With r2SCAN meta-GGA, we obtain for the (201) surface of CaTa2O6 [Pnma] (ending in 2 O over 2 O and Ca) a filled surface states above valence top of 0.65 eV and a tensile surface stress averaged over directions of 1.2 N/m.

Calculations on PdAsSe(100) [P213, cubic] (outermost layer AsSe, subsurface Pd) with r2SCAN meta-GGA yield a work function of 5.04 eV.

Calculations on Zn vacancy in Cu2ZnSnS4 [I-4] (in the growth that favours it most) with r2SCAN with HSE06 band edges (remark: further charges may be stable) yield a formation energy with Fermi level in mid gap of 1.32 eV.

Calculations on a pair made of a C dopant on an O site and F in an interstitial position (C_O–F_i) in alpha-quartz silicon(IV) oxide with HSE06 hybrid DFT (remark: C_O–F_i(+3) can rearrange into a lower defect; C_O–F_i(+3) may not be converged; C_O–F_i can rearrange into a lower defect; the host may rearrange around C_O–F_i(+3); F_i(+1) can rearrange into a lower defect; F_i can rearrange into a lower defect) yield a binding energy (positive if they attract) (C_O(+2) + F_i(+1) → C_O–F_i(+3)) of 4.30 eV.